Calculated properties

## TiTaSi (Fmmm, no. 69)
DFT-r2SCAN results
G-modulus: 128 GPa
Young's modulus E: 314 GPa

## PdTe5 (P2/m), (001) surface
DFT-r2SCAN results
surface formation energy: 0.11 J m-2

## YCuTe2 (P2/m)
DFT-r2SCAN results
ΔHf: -1.06 eV atom⁻¹

## Ge4TeSe3 (Pmn21), neutral Ge vacancy
r²SCAN+rVV10 results
change in total supercell magnetisation on introducing a vacancy: 0.00 μ_B

## Y2NiAlGe5 (Amm2, no. 38)
DFT-r2SCAN results
average vacancy-set energy: 1.28 eV

## Cd3Se2S (Cmc21, no. 36)
DFT-HSE06 results
theoretical band gap: 1.79 eV

## LuAlB4 (Cmmm)
r²SCAN+rVV10 results
net magnetization: 0.00 μB per atom

## TmCuPb (10-12) (P63mc, no. 186), alternative termination
DFT-PBEsol results
surface formation energy: 1.23 J m-2